Simulation summary

[HSE06] diamond cubic Si in Fd-3m, substitutional tellurium paired with the vacancy, charge -1, spin 1/2, about Cs symmetry, nucleus: Si with 4 Si at 2.36 Å, 4.01 Å from the atom with the most spin, mean of 2 alike (remark: the isotropic part lacks core polarization): ²⁹Si a_iso = -12.4 MHz, anisotropic part b of the silicon-29 hyperfine interaction (where A∥ = a + 2b) = -2.35 MHz